Q: What does a learned potential (on structures that it relaxed and DFT didn't) give for Ni7Ga2O10 (P2_1/m) (ion: Cu, by: interstitial, directions: 1)?
A: The Em (Cu_i, lowest-barrier path, MLIP) is 2.47 eV.

Q: What does DFT (r2SCAN) give for H_i in tetrataenite (FeNi)?
A: The E_bind (single H interstitial) is -0.15 eV, the effective volume of one added hydrogen atom is 2.1 Å3, the change in total cell magnetisation on addition of one hydrogen atom is -0.08 μB and the net magnetic moment reduction caused by one added H atom is 0.08 μB.

Task: estimate the DFT (r2SCAN) result for the (010) surface plane of Lu2BiSc(BO3)4 (P1).
Answer: surface energy σ 0.85 J m-2

Task: estimate the DFT (r2SCAN) result for Ni4InSn3 (Pmmn).
Answer: heat of formation -0.17 eV atom⁻¹

Task: estimate the DFT (r2SCAN) result for Si5O4N4 (Pca21).
Answer: heat of formation -2.10 eV atom⁻¹

Q: What does DFT (r2SCAN) give for the (100) surface plane of ZrIr2Zn (P4/mmm)?
A: The surface energy σ is 2.30 J m-2.

Q: What does DFT (r2SCAN) give for Zr24SbO47 (P1) (remark: the magnetic order is undecided)?
A: The magnetic moment is 0.01 μ_B/atom.

Q: What does DFT (r2SCAN) give for the (11-5) surface plane of Pt2Zn (P2/m)?
A: The surface energy σ is 1.53 J m-2.